Formula & Space group & System & Method & Remark & Result \\
\hline
Si(100)-(2×1), with one H on each dimer atom & - & band of the antisymmetric C-H stretch of CH3 bonded to O (the higher in wavenumber of 2 such; 2 modes per cell) at the reacting site after the step Si-H* + Si(nPr)(OMe)3 → Si-Si(nPr)(OMe)2* + MeOH, 1.2 nm² cell & r2SCAN+rVV10 & the product may have lower forms & harmonic wave number of the lowest-energy mode in the band 3090 cm⁻¹; harmonic wave number of the uppermost mode in the band 3094 cm⁻¹ \\
Ta(NtBu)(NEt2)3 adsorbed on amorphous Al2O3 with 7.2 F per nm² & - & molecular adsorption, coverage 0.45 nm⁻² & HSE06-D3//r2SCAN+rVV10 & not checked against measurements; one small patch, and a learned potential made the glass; the surface is metastable, as it has a lower form; a bond of the surface opens & adsorption energy E_ads (negative = exothermic) -2.39 eV \\
gas-phase reaction Hf(OEt)4 + H2O → Hf(OH)(OEt)3 + EtOH & - & - & PBE0-D3(BJ) & not checked against measurements; the saddle lies below the separated products; the reactants first form a complex; the barrier from the reactants' complex may be much higher & H_TS − ΣH(separated reactants) at 298 K, one step -14.8 kJ mol⁻¹; activation entropy ΔS‡ at 298 K and 1 bar, elementary step, referenced to the isolated reactants -176 J/(mol K) \\
amorphous WO3, OH coverage 4.1 nm⁻² (native WOx model) & - & reaction [C4H9S]* + MoCl5 → Cl* + [C4H9S]MoCl4 at a full inhibitor layer of butanethiol (bound by BuSH + OH* → C4H9S* + H2O; 4.1 per nm²), less one molecule per cell,, lateral cell area: 1.46 nm² & r2SCAN+rVV10 & not checked against measurements; from a constrained structure, not a true saddle; one patch of a glass that a learned potential made & ΔE_TS (vs. separated reactants) 0.05 eV; activation barrier relative to the adsorbed state 1.39 eV \\
HfOsSi & P-62m & - & DFT-HSE06 & not checked against measurements; the lattice has imaginary phonons at 295 K in one or more functionals & spin-summed Fermi surface area 19.8 Å⁻²; average Fermi velocity 6.69 ×10⁵ m/s; density of states at the Fermi level 0.319 states/(eV atom) \\
methylated amorphous SiO2 (a model of SiOCH), with 2.8 Si-CH3 and 1.4 OH per nm² & - & reaction [C4H9O3P]H* + MoCl5 → [C4H9O3P]MoCl4* + HCl at a full inhibitor layer of butylphosphonic acid (bound by BuPO3H2 + OH* → PC4H10O3* + H2O; 0.7 per nm²), 1.45 nm² cell & r2SCAN+rVV10 & not checked against measurements; a chelated product may be lower; one patch of a glass that a learned potential made; the slab may have a lower form & energy of the adsorbed products relative to the separated reactants -0.53 eV; overall energy change of reaction from isolated reactants to isolated products 0.02 eV \\
gaseous Ti(OH)⁻ & - & triplet, anion of: hydroxotitanium & ωB97X-D3(BJ) & - & stockholder (Hirshfeld) charge on Ti -0.63 e; net Hirshfeld charge of the hydroxide ligand -0.37 e; Hirshfeld atomic spin population of titanium 1.97; Hirshfeld fragment spin population ρ_spin of the hydroxo ligand 0.03 \\
Si3Ge in the P-4m2 structure with 0.694% substitution of Si by Sb (2.5×10²⁰ cm⁻³) & - & ordered alloy, periodic array of neutral dopants, site beside 2 Si and 2 Ge, at the undoped r2SCAN lattice, site symmetry mm2, no spin-orbit coupling & LAK on r2SCAN geometries & not checked against measurements; another form is close in energy, and other methods may prefer it; the sampled k-points may miss some valleys & E_F relative to the CB edge (undoped host, equal number of excess electrons, jellium countercharge) 0.225 eV \\
pristine am-InGaZnO4 surface & - & surface O atom (bonded to Ga and In, and to Zn of the adsorbate; 1.0 Å below the adsorbate-free surface's top heavy atom; one of 2 alike) beside reacted ZnEt2 (split into C2H5Zn (on O) and C2H5 (on In)), areal coverage of 0.86 per square nanometer & r2SCAN ΔSCF on r2SCAN+rVV10 geometries & its lab check passed, but had no case like this; one small patch, and a learned potential made the glass; other products may be lower & O 1s XPS binding energy referred to the vacuum level of the surface before adsorption and calibrated to a single measured peak 535.84 eV; binding energy offset of the oxygen 1s photoemission peak from the substrate's own peak -0.20 eV; initial-state O 1s chemical shift referenced to the substrate signal -0.36 eV; O 1s XPS shift due to final-state effects, measured from the substrate's own peak 0.16 eV \\
aqueous-phase B–O bond scission by HF2⁻ in the borosilicate glass model cluster [B(OH)F2-OSiH3]⁻ & - & 3 additional explicit water molecules, 1 M etchant, dissociative pathway & LC-ωPBE-D3(BJ)/SMD//B3LYP-D4 & this method missed its lab check; continuum solvation is poor at so high a charge & free energy of the pre-reaction complex with respect to the isolated reactants at 25 °C 28.7 kJ mol⁻¹; ΔG(intermediate) vs. separated reactants (bond broken, site left vacant, 25 °C) 92.1 kJ mol⁻¹; relative Gibbs energy of the post-reaction complex (25 °C, separated reactants as zero) 19.3 kJ mol⁻¹ \\
4H-SiC & - & Ni interstitial defect, 4H polytype, charge +2, spin 1, about C3v symmetry, nucleus: C with 4 Si at 1.88 to 1.90 Å, 5.0 Å from the atom with the most spin, mean of 6 alike & PBEsol on HSE06 geometries & - & isotropic HFCC for ¹³C 1.74 MHz; ¹³C anisotropic hyperfine parameter b (A∥ = a + 2b) 0.38 MHz; ∫(ρ↑ − ρ↓) dV over the atom's Voronoi cell 0.006 electrons \\
Si–O bond cleavage in Si(OH)F2-OSiH3 (SiO2 cluster model) by HF with acetic acid in aqueous solution & - & microsolvated by 3 additional H2O, c(preassociated etchant) = 1 mol/L, associative path & LC-ωPBE-D3(BJ)/SMD//B3LYP-D4 & this method missed its lab check & largest free energy barrier at 25 °C measured from the reactants or any preceding minimum 38.2 kJ mol⁻¹; base-10 logarithm of the per-bond Eyring rate in s⁻¹ at 25 °C and a pre-associated etchant concentration of 1 mol L⁻¹ 6.1 \\
the gas-phase reaction SiMe(NH2)3 → SiMe(NH2)2 + NH2 & - & - & CCSD(T)//PBE0-D3(BJ) & not checked against measurements & bond dissociation enthalpy, ΔH_298 466.6 kJ mol⁻¹ \\
amorphous In-Ga-Zn oxide (In:Ga:Zn = 1:3:6) & - & Zn atom (bonded to 4 O; 3.74 Å from the defect) at an O vacancy holding one H (charge +1; as H on metal; the missing O was bonded to 1 Ga and 2 Zn; nearest metals Ga at 1.8 Å, Zn at 1.9 Å, Zn at 2.3 Å, Zn at 2.6 Å and Ga at 3.3 Å) & DFT-r2SCAN & such values missed their lab check; a learned potential made the glass & electric quadrupole interaction constant C_Q(⁶⁷Zn) 37.8 MHz; quadrupolar asymmetry parameter η_Q 0.55 \\
the reaction HCOOH* → HCO* + OH* on Mo(110) precovered with 1.7 PhEt per nm² & - & 1.75 nm² cell, PhEt: ethylbenzene & rev-vdW-DF2 & this method missed its lab check on clean surfaces' barriers; the search may have missed a lower arrangement of the layer; the clean surface's cell may differ in width & transition-state destabilization relative to the clean surface, both energies referenced to the gas (positive = less stable) 0.12 eV \\
one O2 molecule on free-standing graphene with a six-atom hole (one ring) whose 6 rim atoms are replaced by N & - & - & HSE06-D3(BJ) on r2SCAN+rVV10 geometries & r2SCAN+rVV10 missed its lab check on the few such cases measured; one such state, which may not be the lowest & energy relative to the free gas (dissociated and chemisorbed) 0.388 eV \\